Calculated properties

[r2SCAN+rVV10] RbBaTaS₄ [P2₁/m]: formation enthalpy = -1.71 eV/atom
[r²SCAN] KVTeO₅ [P2₁/c]: formation enthalpy = -2.00 eV/atom